With PBE0@PBE, we obtain for Al₂PAs [P4̄m2, No. 115] a calculated bandgap of 2.8 eV.
With DD-RSH-CAM, we obtain for C₄H₈Cl₂N₈Zn [P2₁/c, No. 14] (at a pressure of 6 GPa) a calculated minimum direct band gap of 7.358 eV.
Calculations on Ti₂Zr₂Si₃GeTe₄ [C2, No. 5] with PBEsol yield an enthalpy of formation of -0.8 eV/atom.
With r2SCAN, we obtain for Ir7Co [I4/mmm] a transverse acoustic velocity vT in polycrystalline form of 3.217 km s⁻¹ and a Debye temperature ΘD from the average sound velocity of 441.7 K.
Calculations on Au₂NiPd₃ [P4/mmm, No. 123] ((110)-layered antiferromagnetic order) with MS-PBEl yield a DOS near EF (about ±0.4 eV) of 0.800 states/eV per atom and a highest spin moment of any atom of 1.031 Bohr magnetons.
Calculations on epsilon-TaN [P6̄2m, No. 189] (ε_[11̄00] = +3%, uniaxial) with MS2 (remark: doubtful: the average over energy may be far from the value at the Fermi level itself, and can even change the other way) yield a DOS near EF (about ±0.2 eV) of 0.100 states/eV per atom.
Calculations on CuCo₃Nb₂ [R3̄m, No. 166] with HSE12 yield a calculated bandgap of 0.0 eV.
Calculations on RuMoNb₆ [I4/mmm, No. 139] with r2SCAN yield an enthalpy of formation of -0.2 eV/atom.
With r2SCAN, we obtain for GaIr [Pnma, No. 62] a density of 14.66 g/cm^3, an average nearest-neighbor distance ⟨dNN⟩ of 2.546 angstrom, an a-axis lattice constant of 6.161 angstrom, a unit-cell parameter b of 2.958 angstrom, a unit-cell parameter c of 6.512 angstrom and a mean bond length between the Ga site and its 8 nearest neighbours of 2.613 angstrom.
With r2SCAN, we obtain for AlFe₂Hf [Fm3̄m, No. 225] (ε_[110] = -2%, uniaxial) a net spin moment of 0.2 μB per atom.
Calculations on Pt₃NbS₄Se₄ [P6̄m2, No. 187] with HSE06+D3(BJ) (remark: doubtful: it includes the strain energy of another functional's geometry) yield an enthalpy of formation of -0.1 eV/atom.
With HSE06+D3, we obtain for SiI₃ [R3̄, No. 148] a calculated bandgap of 4.0 eV.
Calculations on CdHg₃Se₂Te₂ [R3m, No. 160] with BEEF-vdW yield an enthalpy of formation of -0.2 eV/atom.
Calculations on Tl3Bi3Te5Se [Cm] with HISS yield an average electron effective mass of 0.13 m_0.
With SevenNet-l3i5 (machine-learned potential), we obtain for PbRuSr₂O₆ [P4/mmm, No. 123] a V/N of 14 Å3/atom.
Calculations on BaCo2F6 [P-31m] with HSE12 yield a highest spin moment of any atom of 2.786 Bohr magnetons.
Calculations on antifluorite Mg2Ge [Fm-3m] (+2% uniaxial strain along [001]) with r2SCAN yield a median energy of optical transitions of 3.194 eV, a strain energy of 3.001 meV/atom and a uniaxial stress (+ tensile, − compressive) of 2.309 GPa.
Calculations on Ga7P2As4Sb [R3m] with HSE06 yield a calculated minimum direct band gap of 0.546 eV and a hole conductivity effective mass (directional harmonic mean) of 0.194 m_0.
With WC, we obtain for Cs₂GeClBr₃ [Immm, No. 71] (under biaxial strain of -1% in the (001) plane) a calculated bandgap of 1.3 eV.
With HSE06, we obtain for Rh₇Au [Fm3̄m, No. 225] (remark: without LO-TO splitting) an ω_max(Γ) of 242 cm⁻¹.
With PBE0, we obtain for C₁₈H₁₆Cl₂N₄O₂Se₂ [P1̄, No. 2] a calculated minimum direct band gap of 3.866 eV.
With r2SCAN+D3(BJ), we obtain for C14H8Se2 [P21/c] (+2% biaxial strain in the (100) plane, other dimensions held) an average electron effective mass of 2.24 m_0.
Calculations on S₂As₂O₉ [P2₁/c, No. 14] (at a pressure of 0.5 GPa) with r2SCAN+D3(BJ) yield a hole conductivity effective mass (directional harmonic mean) of 2.369 m_0.
Calculations on Zn₂Mg₂HgSeTe₄ [Cm, No. 8] (under biaxial strain of +2% in the (010) plane) with r2SCAN yield a maximum distance from Mg to its first-shell neighbors of 2.827 angstrom and a strain along the (010) plane normal of -1.515 %.